Calculated properties

aqueous species Hf(C$_7$H$_4$O$_3$)(H$_2$O)$_6$²⁺, square antiprismatic, singlet, ligand bound by 1 carboxyl O and 1 phenolic O; ligand, in any protonation state: salicylate / ωB97M-V/SMD//B3LYP-D4 with no outer waters / highest occupied molecular orbital (HOMO) energy: -8.657 eV / LUMO eigenvalue (state may have diffuse character): 0.335 eV / continuum solvation free energy ΔG$_{solv}$: -1040.9 kJ mol⁻¹ / electric dipole moment with respect to the center of mass: 27.63 D
zircon-type hafnium orthosilicate, F$_\text{O}$-H$_\text{i}$ associate, charge +1, spin 1/2, about C1 symmetry, nucleus: O with 1 Si at 1.60 Å and 2 Hf at 2.20 to 2.24 Å, 2.61 Å from the atom with the most spin / r2SCAN on HSE06 geometries (remark: this charge is never the stable one; in a test radical the isotropic part was over 25% off the all-electron value) / isotropic ¹⁷O HFCC: -8.82 MHz / uniaxial hyperfine constant b of the oxygen-17 nucleus (A∥ = a + 2b): -4.01 MHz